According to mBJ, antifluorite Li2Te (space group Fm-3m) (-1.2% uniaxial strain along [111]) has a directionally averaged hole effective mass (harmonic mean) of 0.582 m_e. At the HSE06@PBE level, MgC2 (space group I4/mmm) shows a theoretical Eg of 2.80 eV. At the r2SCAN level, titanium monophosphide (space group P63/mmc, #194) shows a phonon contribution to the basal-plane electrical resistivity at 300 K of 34.95 μΩ-cm, a phonon-limited electrical resistivity ρc at 300 K of 18.93 μΩ-cm and an electron mean free path λ (300 K) of 4.508 nm. At the PBEsol level, VTa2NbC4 (space group P4/mmm, #123) shows a K0 of 330 GPa. According to revPBE+D3(BJ), ZnTe (space group F-43m) (-2.4% biaxial strain in the (001) plane) has a me* of 0.10 m_e. Experimentally, unstrained ZnTe (F-43m) has an electron mass of 0.12 m_e (average weighted mass). At the PBEsol level, CdAg2Au (space group P-3m1, #164) shows a ρ_calc of 12.54 g/cm³, a mean NN distance of 2.889 Å, an a-axis lattice constant of 2.914 Å, a cell parameter along the c axis of 9.457 Å and a mean bond length between the Cd site and its 12 nearest neighbours of 2.919 Å. According to PBE, hcp Zn (space group P63/mmc) has a D(E) averaged from about 0.2 eV below to about 0.2 eV above EF of 0.194 states/eV per atom, an orientationally averaged unscreened plasma frequency of 9.022 eV, a bare in-plane plasma frequency ωp,ab of 8.511 eV, a c-axis Drude plasma frequency of 9.966 eV, a ρ0λ averaged over transport directions of 9.521 10⁻¹⁶ Ω m² and a ρ0λ within the basal plane of 10.33 10⁻¹⁶ Ω m². In the lab, it shows a plasma energy of 10 eV. At the PBE level, Mo2CSi (space group P-6m2, #187) shows a volume of 12.6 Å^3/atom.